Q: What does GGA-PBEsol give for Ag₂BaGeSSe₃ in P1 (+2% strain along [100], no Poisson relaxation)?
A: The total energy per atom referenced to zero strain is 1.922 meV/atom and the uniaxial stress (tension positive) is 1.187 GPa.

Q: What does CHGNet 0.3.0 (machine-learned potential) give for ordered In₀.₇₅Al₀.₂₅P₀.₇₅As₀.₂₅ in Amm2 (ε_biax = +2.4% in the (010) plane)?
A: The total energy per atom referenced to zero strain is 3.853 meV/atom and the half-trace of the in-plane stress tensor (compression negative) is 1.080 GPa.

Q: What does PET-OMat-S (machine-learned potential) give for SiGe in Pmma (+1.5% biaxial strain in the (010) plane)?
A: The total energy per atom referenced to zero strain is 5.075 meV/atom and the half-trace of the in-plane stress tensor (compression negative) is 2.420 GPa.

Q: What does r2SCAN meta-GGA give for SrCu2O2 in I41/amd (+1% uniaxial strain along [001])?
A: The total energy per atom referenced to zero strain is 0.611 meV/atom and the uniaxial stress (tension positive) is 1.332 GPa.